| compound | space group | method | result |
|---|---|---|---|
| UP2O8Cl | C2/m | HSE06 | theoretical band gap 3.1 eV |
| MgZnGa4 | #47 | r2SCAN | resistivity times mean free path along worst axis 8.05 ×10⁻¹⁶ Ω m² |
| Y2FeIr4Ge3 | #115 | r2SCAN | states at the Fermi level 0.47 per eV per atom |
| Sc5Co2Bi | #140 | r2SCAN | electrons per atom (filled shells, Bi 6p) 4.1; band centre from the Fermi level (filled shells, Bi 6p) -3.14 eV |
| TlBi2NbO6 | #146 | r2SCAN | mean Bader charge (Tl) 0.77 e; mean Bader charge (Bi) 1.91 e; mean Bader charge (Nb) 2.86 e; mean Bader charge (O) -1.24 e |
| Mg8RuZn2 | #12 | r2SCAN | reflectance (450 nm) 71 %; reflectance (550 nm) 67 %; reflectance (633 nm) 70 %; reflectance (650 nm) 69 % |
| Mg2Cr2O7 | #12 | r2SCAN+U | elastic constant (C46) 4.1 GPa |
| Ca4Al6CrO16 | #82 | r2SCAN shifted to the HSE06 gap | onset of direct absorption at 1 per μm 4.44 eV; theoretical onset above band gap 0.17 eV; onset of direct absorption at 10 per μm 4.72 eV; direct absorption at 589 nm 0.00 per μm; efficiency of an ideal solar cell 0.5 μm thick by direct absorption 0.0 % |
| Rb2ZrBr4F2 | #12 | r2SCAN+rVV10 | volume 29 Å³/atom |
| C12H12BiCl3N2 | #2 | r2SCAN+rVV10 | shear modulus 6.8 GPa; Young's modulus 18.0 GPa; Poisson ratio 0.32; density 2.29 g/cm³; hydrostatic bulk modulus 11.6 GPa; universal anisotropy index 18 |
| LaFeZn11 | #12 | r2SCAN | resistivity times mean free path along worst axis 36.1 ×10⁻¹⁶ Ω m² |
| K2LiNp2S6 | #12 | r2SCAN+rVV10 | mean Bader charge (K) 0.82 e; mean Bader charge (Li) 0.91 e; mean Bader charge (Np) 2.04 e; mean Bader charge (S) -1.11 e |